Simulation summary

According to PET-MAD-S 1.6+D3(BJ) (machine-learned potential), Li2GeSe3 (space group Imm2) (+1% biaxial strain in the (001) plane) has a lowest optical phonon at the zone centre (negative if imaginary) of 51.91 cm⁻¹. At the PBEsol level, CrAu3 (space group Pm-3m) shows a lowest optical phonon at the zone centre (negative if imaginary) of 87.00 cm⁻¹. At the HSE06 level, Ni2AgAu (space group P2/m) (remark: doubtful: the cell isn't fully relaxed) shows a lowest optical phonon at the zone centre (negative if imaginary) of 50.89 cm⁻¹. According to PET-MAD-S 1.6 (machine-learned potential), Ge4RuP4 (space group P1) (-3% biaxial strain in the (001) plane) has a lowest optical phonon at the zone centre (negative if imaginary) of 131.8 cm⁻¹. At the r2SCAN+D3(BJ) level, ordered BaTe0.75S0.25 (space group Pm-3m) shows a lowest optical phonon at the zone centre (negative if imaginary) of 22.45 cm⁻¹, a mean electronic relative permittivity of 5.153, a long-wavelength refractive index (mean over directions) of 2.270 and a birefringence (extraordinary less ordinary index) of 0.000. At the rVV10 level, H2AlCl5 (space group P1) shows a lowest optical phonon at the zone centre (negative if imaginary) of 49.46 cm⁻¹. According to PET-MAD-S 1.6 (machine-learned potential), WAu2Ag (space group P4/mmm) has a lowest optical phonon at the zone centre (negative if imaginary) of 65.10 cm⁻¹. At the PBEsol level, MgBeGe2As4 (space group I-4) shows a lowest optical phonon at the zone centre (negative if imaginary) of 74.03 cm⁻¹. At the PET-OMat-S (machine-learned potential) level, TaNb2C3 (space group P4/nmm) shows a lowest optical phonon at the zone centre (negative if imaginary) of 82.91 cm⁻¹. According to PBEsol, LiTiCu4 (space group F-43m) has a lowest optical phonon at the zone centre (negative if imaginary) of 88.77 cm⁻¹. According to PET-OMAD-S (machine-learned potential), In4Al3P6Sb (space group Cm) has a lowest optical phonon at the zone centre (negative if imaginary) of 49.39 cm⁻¹. According to PBEsol, SrPbF6 (space group R-3) (+6.75% shear strain between [1-100] and [11-20]) has a lowest optical phonon at the zone centre (negative if imaginary) of 29.51 cm⁻¹, a mean electronic relative permittivity of 2.064 and a long-wavelength refractive index (mean over directions) of 1.437. According to r²SCAN, In7NAs6 (space group R3m) has a lowest optical phonon at the zone centre (negative if imaginary) of 25.12 cm⁻¹. At the HSE06 level, Na2CuSnCl6 (space group R3) shows a lowest optical phonon at the zone centre (negative if imaginary) of 68.90 cm⁻¹. At the r²SCAN level, ordered Au2Te0.5Se2.5 (space group I4/m) shows a lowest optical phonon at the zone centre (negative if imaginary) of -30.88 cm⁻¹. At the MACE-MPA-0 (machine-learned potential) level, Ru3Cu2Al5 (space group P4/mmm) shows a lowest optical phonon at the zone centre (negative if imaginary) of 71.93 cm⁻¹. According to MACE-MPA-0 (machine-learned potential), MgZrAu2Si2 (space group P-6m2) has a lowest optical phonon at the zone centre (negative if imaginary) of 74.80 cm⁻¹. At the HSE06 level, CdNi2AuN (space group P4/mmm) shows a lowest optical phonon at the zone centre (negative if imaginary) of -133.6 cm⁻¹. According to HSE06+D3(BJ), ZrSnPtS6 (space group P3m1) (+1.5% shear strain between [1-100] and [0001]) has a lowest optical phonon at the zone centre (negative if imaginary) of 28.65 cm⁻¹. At the GFN1-xTB (tight binding) level, ordered Ge0.5Si2.5C (space group Pmm2) (+3.6% uniaxial strain along [100], other dimensions held) shows a lowest optical phonon at the zone centre (negative if imaginary) of 105.6 cm⁻¹. According to HSE06+D3, InSe (space group C2/m) (-1.5% biaxial strain in the (100) plane) has a lowest optical phonon at the zone centre (negative if imaginary) of 66.65 cm⁻¹. At the PET-OMat-S+D3(BJ) (machine-learned potential) level, K2HgTe (space group Fm-3m) shows a lowest optical phonon at the zone centre (negative if imaginary) of 44.64 cm⁻¹. According to MACE-MPA-0 (machine-learned potential), Ga2Al2N3P (space group Cmm2) has a lowest optical phonon at the zone centre (negative if imaginary) of 130.6 cm⁻¹. At the GFN1-xTB (tight binding) level, InGa2P3 (space group I-4m2) (-2.4% biaxial strain in the (001) plane) shows a lowest optical phonon at the zone centre (negative if imaginary) of 63.69 cm⁻¹. At the PBEsol level, YAlSi2O7 (space group C2) shows a lowest optical phonon at the zone centre (negative if imaginary) of 109.7 cm⁻¹, a mean electronic relative permittivity of 3.304 and a long-wavelength refractive index (mean over directions) of 1.818. According to MACE-MPA-0 (machine-learned potential), ordered Ba0.5Ca0.5Se (space group P6_3/mmc) has a lowest optical phonon at the zone centre (negative if imaginary) of 48.07 cm⁻¹. At the r²SCAN level, Ti2Pt2NiCuAl2 (space group P-4m2) (-3% uniaxial strain along [001]) shows a lowest optical phonon at the zone centre (negative if imaginary) of -36.34 cm⁻¹. According to Stillinger-Weber (force field), Zn2Hg2STe3 (space group R3m) has a lowest optical phonon at the zone centre (negative if imaginary) of 31.34 cm⁻¹. According to PBEsol, TiTaMg2 (space group P4/mmm) has a lowest optical phonon at the zone centre (negative if imaginary) of 103.1 cm⁻¹. At the LDA level, ordered W0.5Mo0.5Ru (space group Pmmm) shows a lowest optical phonon at the zone centre (negative if imaginary) of 95.05 cm⁻¹. At the r2SCAN+D4 level, Ba4SeTe3 (space group Pmmm) shows a lowest optical phonon at the zone centre (negative if imaginary) of 44.00 cm⁻¹, a mean electronic relative permittivity of 5.225 and a long-wavelength refractive index (mean over directions) of 2.286. At the PBEsol level, Rb2TlPO4 (space group Imm2) shows a lowest optical phonon at the zone centre (negative if imaginary) of 27.48 cm⁻¹, a mean electronic relative permittivity of 3.256 and a long-wavelength refractive index (mean over directions) of 1.805.